First-principles data

At the r2SCAN level, an interstitial Co atom in beta-Ga2O3 in C2/m, monoclinic shows a r_min(Co–O), charge state q = +4 of 1.86 Å, a r_min(Co–O), charge state q = +3 of 1.83 Å, a r_min(Co–O), charge state q = +2 of 1.82 Å, a r_min(Co–O), charge state q = +1 of 1.84 Å and a r_min(Co–O), charge state q = 0 of 1.86 Å.